DFT results

Q: What does PBEsol give for Y$_{Al}$ in w-aluminium nitride (charge-neutral)?
A: The Y-N bond length (3 nearest N atoms) is 2.14 Å, the Y–N bond-stretching force constant (3 nearest N neighbours) is 12.1 eV/Å², the interatomic distance r(Y–N) to the 4th closest N atom is 2.19 Å and the k$_{stretch}$(Y–N) for the 4th nearest N is 9.0 eV/Å².

Task: estimate the HSE06 result for interstitial O next to interstitial O in α-quartz SiO2 (P3221) (charge -1, spin 1/2, about C1 symmetry, nucleus: Si with 4 O at 1.59 to 1.63 Å, 3.21 Å from the atom with the most spin) (remark: the isotropic part lacks core polarization).
Answer: isotropic HFCC of ²⁹Si -0.03 MHz and axial component b of the ²⁹Si hyperfine tensor (A∥ = a + 2b) -0.53 MHz

Task: estimate the r²SCAN+rVV10 result for a short-circuited TaN(111)/ZrO$_2$(001)/TaN(111) capacitor with a polar Pca2_1 film and Ta-terminated electrodes (8 cation layers thick, rock-salt TaN strained to match the film, abrupt interfaces, single domain, polarization referenced to cubic fluorite, layers numbered from the interface the polarization points away from) (remark: not checked against measurements; an electrode reconstructed).
Answer: g(E$_F$) for cation layer 7 0.0072 per eV per cation and g(E$_F$) for cation layer 8 0.17 per eV per cation

Q: What does HSE06 on r²SCAN geometries give for an In atom (bonded to 5 O; 3.88 Å from the defect) at an O vacancy (charge 0; the missing O was bonded to 2 In and 1 Zn; nearest metals In at 1.7 Å, In at 2.0 Å, Zn at 2.6 Å, Ga at 3.4 Å and Ga at 3.7 Å) in a-InGaZnO$_4$ (remark: such values missed their lab check, which had only other elements; a learned potential made the glass; the sign means little, as η is near 1)?
A: The C_Q(¹¹⁵In) is -199 MHz.

Q: What does r²SCAN-D4//ωB97X-D3(BJ) give for the gas-phase dissociative ionization e⁻ + SbMe2(SMe) → SbMe(SMe) + CH3⁺ + 2 e⁻ (remark: not checked against measurements)?
A: The reaction threshold energy from thermochemistry at 0 K is 12.32 eV.

Task: estimate the r²SCAN+rVV10//rev-vdW-DF2 result for adsorbed cyclo-CCCHCHCHCH on the (111) surface of iridium (remark: the same calculation in rev-vdW-DF2 missed its lab check).
Answer: E$_f$ (vs. CH$_4$(g), H$_2$(g)) 6.61 eV

Task: estimate the ωB97M-V/SMD//B3LYP-D4 result for the third transition state in the aqueous cleavage of the Si-O bond of Si(OH)3-OSiH3 (a cluster model of SiO2) by water (helped by H2SO4) (3 further explicit waters, etchant at 1 mol/L, its parts already together, associative path; at this point: Si-O breaks).
Answer: WBI of the Si–O bond to the leaving group 0.25, net atomic charge of the silicon centre from intrinsic atomic orbitals 1.90 e and leaving O atom charge (IAO) -0.86 e

Task: estimate the r²SCAN+rVV10 result for the reaction Ga* + 3 F* + 2 Ga(NMe2)3(g) → Ga vacancy + 3 GaF(NMe2)2(g) at a top Ga atom (originally bonded to 3 F and 2 O) on fluorinated β-Ga$_2$O$_3$(010) with 11.6 F/nm² (surface area of 1.37 nm² per cell) (remark: this method missed its lab check on which materials etch; the surface is metastable, as it has a lower form).
Answer: ΔE$_{rxn}$ per atom removed (overall reaction) 4.27 eV

Q: What does r²SCAN+rVV10 give for a free-standing (011) film of 8 cation layers cut from polar orthorhombic (Pca21) ZrO2 (polar axis c, with 1 × (O replaced by N on the positive face and H⁺ added on the negative face) per 38 Å² cell) (remark: not checked against measurements; sensitive to the arrangement of H; the k-mesh can miss a band edge)?
A: The IP of the P+ surface is 5.87 eV, the VBM depth below the vacuum level of the negative polar face is 5.66 eV, the EA of the positively polarized surface is 2.17 eV, the electron affinity χ of the negatively poled surface is 1.96 eV and the theoretical band gap E$_g$ (counting any surface states) is 3.7 eV.

Q: What does optB88-vdW//rev-vdW-DF2 give for CHNH* dissociation to HCN* + H* over Si-terminated HfSi(210) (lattice constants b < c < a) (remark: the same calculation in rev-vdW-DF2 missed its lab check)?
A: The activation energy from the adsorbed reactant is 1.39 eV.

Q: What does ωB97M-V/SMD//B3LYP-D4 give for the aqueous cleavage of the Si-O bond of Si(OH)3-OB(OH)2 (a cluster model of borosilicate glass) by water (3 further explicit waters, in pure water, associative path) (remark: this method missed its lab check)?
A: The electronic part (gas phase) of the Gibbs activation barrier at 25 °C is 20.5 kJ/mol, the implicit-solvent correction to the activation free energy at 25 °C is -5.3 kJ/mol, the zero-point vibrational energy (ZPVE) contribution to the Gibbs energy of activation at 25 °C is 9.6 kJ/mol, the ΔH‡_thermal (25 °C, excl. ZPE) is -8.0 kJ/mol and the entropic barrier −TΔS‡ at 25 °C is 61.1 kJ/mol.

Q: What does r2SCAN give for an extra Sn atom in amorphous TiSi (relaxed from the largest voids, mean over sites) (remark: a learned potential made the glass)?
A: The Sn Bader charge in the transition state for the lowest-barrier migration hop is -0.37 e, the Bader atomic volume of Sn at the saddle point of the lowest-barrier jump is 22.6 Å3, the magnetic moment of Sn at the saddle point of the lowest-barrier hop is 0.0 μ_B and the distance from Sn to its nearest atom at the easiest hop's saddle is 2.59 Å.